Computed values

pristine NiAl(110), I atom (in I3Ti; bonded to Ti, and to Ni of the surface) of reacted TiI4 (split into I3Ti (on Ni) and I (on Al and Ni)), adsorption density 1.08 nm⁻²
functional: RPBE ΔSCF on r2SCAN+rVV10 geometries
remark: its lab check passed, but had no case like this; other products may be lower
EB(I 3d5/2) (EF = 0, calibrated to one experimental line): 619.81 eV

Ru(0001) surface with a 1/4 ML p(2×2) oxygen adlayer in hcp hollow sites, I atom (bonded to C, and to Ru of the surface) of intact adsorbed EtI, adsorption density 0.99 nm⁻²
functional: r2SCAN ΔSCF on r2SCAN+rVV10 geometries
remark: its lab check passed, but had no case like this
EB(I 3d5/2) (EF = 0, calibrated to one experimental line): 620.27 eV

Si(100)-(2×1), with one Cl on each dimer atom, I atom (in HfI3; bonded to Hf; one of 3 alike) of reacted HfI4 (split into ClHfI3 (with Cl from the slab, with no bond to the surface) and I (on Si)), coverage 0.85 per nm²
functional: PBEsol ΔSCF on r2SCAN+rVV10 geometries
remark: its lab check passed, but had no case like this; other products may be lower
I 3d5/2 BE (vs. E_vac of the adsorbate-free surface, one-point calibration to experiment): 625.39 eV

amorphous HfO2 with 6.7 OH per nm², I atom (bonded to Hf of the surface; accepting an H bond from O) of reacted HI (split into I (on Hf) and H (on O)), coverage 0.84 per nm²
functional: PBEsol ΔSCF on r2SCAN+rVV10 geometries
remark: its lab check passed, but had no case like this; one small patch, and a learned potential made the glass; other products may be lower
I 3d5/2 BE (vs. E_vac of the adsorbate-free surface, one-point calibration to experiment): 622.95 eV

bare a-InGaZnO4 surface, I atom (bonded to Si, and to In of the surface) of intact adsorbed SiH2I2, adsorption density 0.86 nm⁻²
functional: PBEsol ΔSCF on r2SCAN+rVV10 geometries
remark: its lab check passed, but had no case like this; one small patch, and a learned potential made the glass; at best metastable, as a reacted form is lower
I 3d5/2 BE (vs. E_vac of the adsorbate-free surface, one-point calibration to experiment): 626.20 eV

dried amorphous SiO2, with strained, exposed Si and 1.4 free OH per nm², I atom (in HfI4; bonded to Hf, and to Si of the surface) of reacted HfI4 (inserted into a surface Si-O bond), coverage 0.69 per nm²
functional: r2SCAN ΔSCF on r2SCAN+rVV10 geometries
remark: its lab check passed, but had no case like this; one small patch, and a learned potential made the glass; the surface is metastable, as it has a lower form; other products may be lower
I 3d5/2 BE (vs. E_vac of the adsorbate-free surface, one-point calibration to experiment): 626.23 eV

Mo(110) slab with a p(2×1) array of O adatoms in threefold-coordinated hollows (½ monolayer), I atom (bonded to C, and to 2 Mo of the surface) of intact adsorbed EtI, adsorption density 0.89 nm⁻²
functional: r2SCAN ΔSCF on r2SCAN+rVV10 geometries
remark: its lab check passed, but had no case like this
EB(I 3d5/2) (EF = 0, calibrated to one experimental line): 620.54 eV

(111) surface of iridium with 25% of its fcc hollows occupied by oxygen in a 2×2 superstructure, I atom (bonded to Si) of intact adsorbed SiH2I2, adsorption density 0.98 nm⁻²
functional: r2SCAN ΔSCF on r2SCAN+rVV10 geometries
remark: its lab check passed, but had no case like this; at best metastable, as a reacted form is lower; a charge-transfer final state, so the main line may lie higher
EB(I 3d5/2) (EF = 0, calibrated to one experimental line): 618.35 eV

NH2/NH-terminated β-Si3N4(0001) with 6.0 NH2 nm⁻² and 6.0 NH nm⁻², I atom (bonded to Hf; accepting 2 H bonds from N; one of 4 alike) of intact adsorbed HfI4, adsorption density 0.67 nm⁻²
functional: HSE06 ΔSCF on r2SCAN+rVV10 geometries
remark: its lab check passed, but had no case like this
I 3d5/2 BE (vs. E_vac of the adsorbate-free surface, one-point calibration to experiment): 623.44 eV

bare α-Al2O3 (0001) substrate, I atom (bonded to Al of the surface) of reacted HfI4 (split into HfI3 (on Al and O) and I (on Al)), adsorption density 0.73 nm⁻²
functional: r2SCAN ΔSCF on r2SCAN+rVV10 geometries
remark: its lab check passed, but had no case like this; other products may be lower
I 3d5/2 BE (vs. E_vac of the adsorbate-free surface, one-point calibration to experiment): 623.64 eV